DFT results

We ran r2SCAN+rVV10 on the reaction MoCl4* + H2 → MoHCl3* + HCl on disordered RuO2 layer on Ru(0001), with 3.8 OH per nm² (a model of ruthenium's native oxide), carrying the product of MoCl5 → MoCl4* + Cl* (1.57 nm² cell) (remark: not checked against measurements; a lower path may exist; a structure isn't fully relaxed; its electronic state is in doubt; one patch of a glass that a learned potential made; the precursor's own reaction is doubtful) and found that its activation barrier (from the adsorbed state) is 1.10 eV and its transition-state energy (relative to the separated reactants) is 1.04 eV.
We ran rev-vdW-DF2//r2SCAN+rVV10 on the reaction Ru(dmbd)(CO)3 → Ru(dmbd)(CO)2* + CO (Ru(dmbd)(CO)3 = tricarbonyl(2,3-dimethylbutadiene)ruthenium) on hydroxylated monoclinic HfO2(-111), with 2.3 terminal OH and 2.3 bridging OH per nm² (1.31 nm² cell) (remark: r2SCAN+rVV10 missed its lab check on barriers) and found that its activation barrier (from the adsorbed state) is 1.52 eV and its transition-state energy (relative to the separated reactants) is 0.72 eV.
We ran r2SCAN+rVV10 on the reaction Ru(cymene)(chd·H)* + H2 → RuH(cymene)(chd·H)* + H* (with that H on an atom that held the fragment, and then RuC16H24 leaves to the gas) on amorphous TiO2 with 4.1 OH/nm² after O-H* + Ru(cymene)(chd) → O-Ru(cymene)(chd·H)* (1.46 nm² of surface per supercell) (remark: not checked against measurements; a lower path may exist; one patch of a glass that a learned potential made) and found that its activation barrier (from the adsorbed state) is 1.19 eV and its transition-state energy (relative to the separated reactants) is 1.11 eV.
We ran optB88-vdW//r2SCAN+rVV10 on the reaction N-H* + Ir(MeCp)(chd) → N-Ir(chd)* + MeCpH (Ir(MeCp)(chd) = (1,3-cyclohexadiene)(methylcyclopentadienyl)iridium) on amorphous Si3N4 film surface with NH2 and NH site densities of 4.3 and 4.3 nm⁻², respectively (1.16 nm² of surface per supercell) (remark: r2SCAN+rVV10 missed its lab check on barriers; a higher saddle may lie on the way; its edge-sharing tetrahedra may be unusually reactive; one patch of a glass that a learned potential made; the slab has a lower form) and found that its activation barrier (from the adsorbed state) is 1.78 eV and its transition-state energy (relative to the separated reactants) is 0.70 eV.
When the reaction C8H11O2Si* + H2O → C8H12O3Si + H* at a full inhibitor layer of trimethoxy(phenyl)silane (bound by SiPh(OMe)3 + H* → SiC8H11O2* + CH4O; 2.1 per nm²) on a-SiO2 slab with 4.1 surface OH per nm² (1.45 nm² of surface per supercell) is calculated with HSE06-D3(BJ)//r2SCAN+rVV10 (remark: r2SCAN+rVV10 missed its lab check on layers' densities and losses; a higher saddle may lie on the way; one patch of a glass that a learned potential made; the slab has a lower form), the activation barrier (from the adsorbed state) is 1.69 eV and the transition-state energy (relative to the separated reactants) is 1.05 eV.
When the reaction Si2Cl6 → SiCl3* + SiCl3* at a full inhibitor layer of aniline (bound by aniline → C6H6N* + ½ H2; 4.5 per nm²) on bare TiN(100) (1.78 nm² cell) is calculated with optB88-vdW//r2SCAN+rVV10 (remark: not checked against measurements; a higher saddle may lie on the way; its electronic state is in doubt; other bonds change too; the inhibitors move aside, over an unknown barrier), the activation barrier (from the adsorbed state) is 2.87 eV.
We ran optB88-vdW//r2SCAN+rVV10 on the reaction C2H5O* + H2O → EtOH + OH* at a full inhibitor layer of ethanol (bound by EtOH → C2H5O* + H*; 5.1 per nm²) on bare C54-phase TiSi2(001) (1.57 nm² of surface per supercell) (remark: r2SCAN+rVV10 missed its lab check on layers' densities and losses; a barrierless path may exist; the reference surface relaxed to a lower form; the saddle may be that of another motion; the slab has a lower form; the surface rearranged as it relaxed) and found that its activation barrier (from the adsorbed state) is 0.19 eV and its transition-state energy (relative to the separated reactants) is -0.25 eV.
When the reaction Co(iPr-amd)2 → C16H33CoN4* + H* (by C-H scission; Co(iPr-amd)2 = bis(N,N'-diisopropylacetamidinato)cobalt) on clean Ru(0001) (1.57 nm² of surface per supercell) is calculated with rev-vdW-DF2//r2SCAN+rVV10 (remark: r2SCAN+rVV10 missed its lab check on barriers; the adsorbed molecule has a nearly broken bond), the activation barrier (from the adsorbed state) is 0.45 eV.